First-principles data

## α-cristobalite SiO2(101) with 4.9 Si-H per nm², recoil ejection of Si from the surface, kick along the outward normal to the Si atom, which has 4 Si-O bonds to the surface and lies 2.36 Å below the highest atom, 1.63 nm² cell at 0 K
r2SCAN results
average Si-O bond length to the surface before the kick: 1.62 angstrom
q(Si) of the kicked atom (Bader partitioning, before recoil): 3.23 e
mean partial charge from Bader analysis on the oxygen attached to it before momentum transfer: -1.62 e